First-principles data

Within binary-encounter-Bethe (BEB) theory on G0W0 levels//ωB97X-D3(BJ), gaseous Cu(CNMe) (name: (methyl isocyanide)copper) (remark: not checked against measurements) is found to have a total electron-impact ionization cross section at 8 eV of 1.10 Å², a total electron-impact ionization cross section at 10 eV of 1.93 Å², a total electron-impact ionization cross section at 12 eV of 2.73 Å², a total electron-impact ionization cross section at 15 eV of 3.82 Å², a total electron-impact ionization cross section at 20 eV of 5.77 Å² and a total electron-impact ionization cross section at 30 eV of 8.63 Å².
gaseous PtCl2(tmeda) (name: dichloro(tetramethylethylenediamine)platinum) was studied in binary-encounter-Bethe (BEB) theory on Hartree-Fock orbitals with an ωB97M-V threshold (remark: not checked against measurements), where its total electron-impact ionization cross section at 8 eV equals 0.0373 Å², its total electron-impact ionization cross section at 10 eV equals 0.572 Å², its total electron-impact ionization cross section at 12 eV equals 2.09 Å², its total electron-impact ionization cross section at 15 eV equals 5.16 Å², its total electron-impact ionization cross section at 20 eV equals 11.7 Å² and its total electron-impact ionization cross section at 30 eV equals 21.7 Å².
Within binary-encounter-Bethe (BEB) theory on G0W0 levels//ωB97X-D3(BJ), gaseous LaS (name: lanthanum monosulfide) (remark: not checked against measurements) is found to have a total electron-impact ionization cross section at 8 eV of 1.12 Å², a total electron-impact ionization cross section at 10 eV of 3.31 Å², a total electron-impact ionization cross section at 12 eV of 5.46 Å², a total electron-impact ionization cross section at 15 eV of 7.85 Å², a total electron-impact ionization cross section at 20 eV of 10.3 Å² and a total electron-impact ionization cross section at 30 eV of 12.6 Å².
Within binary-encounter-Bethe (BEB) theory on G0W0 levels//ωB97X-D3(BJ), gaseous MnI (name: manganese monoiodide) (remark: not checked against measurements) is found to have a total electron-impact ionization cross section at 8 eV of 0.0389 Å², a total electron-impact ionization cross section at 10 eV of 0.643 Å², a total electron-impact ionization cross section at 12 eV of 2.02 Å², a total electron-impact ionization cross section at 15 eV of 3.93 Å², a total electron-impact ionization cross section at 20 eV of 6.27 Å² and a total electron-impact ionization cross section at 30 eV of 8.80 Å².
Within binary-encounter-Bethe (BEB) theory on G0W0 levels//ωB97X-D3(BJ), gaseous SnEt (name: ethyltin) (remark: not checked against measurements) is found to have a total electron-impact ionization cross section at 8 eV of 0.449 Å², a total electron-impact ionization cross section at 10 eV of 1.38 Å², a total electron-impact ionization cross section at 12 eV of 2.31 Å², a total electron-impact ionization cross section at 15 eV of 3.85 Å², a total electron-impact ionization cross section at 20 eV of 6.53 Å² and a total electron-impact ionization cross section at 30 eV of 9.68 Å².
gaseous GeI (name: iodogermylidyne radical) was studied in binary-encounter-Bethe (BEB) theory on G0W0 levels//ωB97X-D3(BJ) (remark: not checked against measurements), where its total electron-impact ionization cross section at 8 eV equals 0.167 Å², its total electron-impact ionization cross section at 10 eV equals 0.642 Å², its total electron-impact ionization cross section at 12 eV equals 2.06 Å², its total electron-impact ionization cross section at 15 eV equals 4.10 Å², its total electron-impact ionization cross section at 20 eV equals 6.64 Å² and its total electron-impact ionization cross section at 30 eV equals 9.26 Å².
Within binary-encounter-Bethe (BEB) theory on G0W0 levels//ωB97X-D3(BJ), gaseous SiH2(SMe2) (name: (dimethyl sulfide)dihydridosilicon) (remark: not checked against measurements) is found to have a total electron-impact ionization cross section at 8 eV of 0.124 Å², a total electron-impact ionization cross section at 10 eV of 0.955 Å², a total electron-impact ionization cross section at 12 eV of 2.07 Å², a total electron-impact ionization cross section at 15 eV of 4.00 Å², a total electron-impact ionization cross section at 20 eV of 7.55 Å² and a total electron-impact ionization cross section at 30 eV of 12.2 Å².
Within binary-encounter-Bethe (BEB) theory on G0W0 levels//ωB97X-D3(BJ), gaseous SiHEt2 (name: diethylhydridosilicon) (remark: not checked against measurements) is found to have a total electron-impact ionization cross section at 8 eV of 0.0364 Å², a total electron-impact ionization cross section at 10 eV of 0.387 Å², a total electron-impact ionization cross section at 12 eV of 0.962 Å², a total electron-impact ionization cross section at 15 eV of 2.71 Å², a total electron-impact ionization cross section at 20 eV of 6.61 Å² and a total electron-impact ionization cross section at 30 eV of 12.0 Å².
Within binary-encounter-Bethe (BEB) theory on G0W0 levels//ωB97X-D3(BJ), gaseous Ru(C6H6)(cod) (name: (benzene)(1,5-cyclooctadiene)ruthenium) (remark: not checked against measurements) is found to have a total electron-impact ionization cross section at 8 eV of 0.655 Å², a total electron-impact ionization cross section at 10 eV of 2.69 Å², a total electron-impact ionization cross section at 12 eV of 5.41 Å², a total electron-impact ionization cross section at 15 eV of 11.0 Å², a total electron-impact ionization cross section at 20 eV of 20.8 Å² and a total electron-impact ionization cross section at 30 eV of 34.3 Å².
Within binary-encounter-Bethe (BEB) theory on Hartree-Fock orbitals with an ωB97M-V threshold, gaseous Sn(NHMe)(NEtMe) (name: (ethylmethylamido)(methylamido)tin) (remark: not checked against measurements) is found to have a total electron-impact ionization cross section at 8 eV of 0.0704 Å², a total electron-impact ionization cross section at 10 eV of 0.757 Å², a total electron-impact ionization cross section at 12 eV of 1.86 Å², a total electron-impact ionization cross section at 15 eV of 3.80 Å² and a total electron-impact ionization cross section at 20 eV of 8.07 Å².
Within binary-encounter-Bethe (BEB) theory on G0W0 levels//ωB97X-D3(BJ), gaseous Si(NMe2)2(OiPr) (name: bis(dimethylamido)(isopropoxo)silicon) (remark: not checked against measurements) is found to have a total electron-impact ionization cross section at 8 eV of 0.138 Å², a total electron-impact ionization cross section at 10 eV of 0.830 Å², a total electron-impact ionization cross section at 12 eV of 1.87 Å², a total electron-impact ionization cross section at 15 eV of 4.65 Å², a total electron-impact ionization cross section at 20 eV of 11.5 Å² and a total electron-impact ionization cross section at 30 eV of 21.5 Å².
gaseous Sc(NEtMe)2(OH) (name: bis(ethylmethylamido)(hydroxo)scandium) was studied in binary-encounter-Bethe (BEB) theory on G0W0 levels//ωB97X-D3(BJ) (remark: not checked against measurements), where its total electron-impact ionization cross section at 8 eV equals 0.0342 Å², its total electron-impact ionization cross section at 10 eV equals 0.822 Å², its total electron-impact ionization cross section at 12 eV equals 1.99 Å², its total electron-impact ionization cross section at 15 eV equals 5.09 Å², its total electron-impact ionization cross section at 20 eV equals 11.6 Å² and its total electron-impact ionization cross section at 30 eV equals 20.8 Å².